First-principles data

## potassium niobate (space group P4mm), (100) surface, against: water
band alignment (HSE06, as a correction to r2SCAN+rVV10) results
remark: about 1.8 eV more on a face of like energy; a learned potential puts a cut that couldn't be used 0.21 J/m² lower
band-edge overpotential for oxygen evolution χ(O₂) at pH 7 (HSE06): 0.37 eV